Simulation summary

transition-state theory on r2SCAN+rVV10 gives the reaction O-WF5* + tBuOH → O-WF4(OtBu)* + HF (co-reactant's ligand exchange; following O-H* + WF6 → O-WF5* + HF; the grafted W is bonded to one O of the surface) on α-cristobalite SiO2(101) with 4.9 single silanols per nm² (1.63 nm² cell) (remark: this method missed its lab check on barriers; a higher saddle may lie on the way) a log10 of the rate constant of crossing the barrier in s⁻¹ (from the adsorbed state, 100 °C) of -0.9, a log10 of the rate constant of crossing the barrier in s⁻¹ (from the adsorbed state, 200 °C) of 1.8, a log10 of the rate constant of crossing the barrier in s⁻¹ (from the adsorbed state, 300 °C) of 3.6 and a log10 of the rate constant of crossing the barrier in s⁻¹ (from the adsorbed state, 400 °C) of 4.8. transition-state theory on HSE06-D3(BJ)//r2SCAN+rVV10 gives the reaction Ge-H* + MgCp2 → Ge-Mg(C5H5)* + CpH (ligand exchange on a hydrogen-ended surface) on germanium (100)-(2×1) surface, dimer dangling bonds each saturated by one H (slab model with a 1.28 nm² lateral cell) (remark: not checked against measurements) a log10 of the rate constant of crossing the barrier in s⁻¹ (from the adsorbed state, 100 °C) of -0.8, a log10 of the rate constant of crossing the barrier in s⁻¹ (from the adsorbed state, 200 °C) of 2.1, a log10 of the rate constant of crossing the barrier in s⁻¹ (from the adsorbed state, 300 °C) of 4.0 and a log10 of the rate constant of crossing the barrier in s⁻¹ (from the adsorbed state, 400 °C) of 5.4. transition-state theory on r2SCAN+rVV10 predicts that the reaction Si-H* + SiH3Me → Si-SiH2Me* + H2 (ligand exchange on a hydrogen-ended surface) on Si(100)-2×1 slab with the dangling bond of every dimer atom saturated by one H (simulation box cross-sectional area: 1.18 nm2) (remark: not checked against measurements; a lower path may exist) has a log10 of the rate constant of crossing the barrier in s⁻¹ (from the adsorbed state, 300 °C) of -9.2 and a log10 of the rate constant of crossing the barrier in s⁻¹ (from the adsorbed state, 400 °C) of -6.2.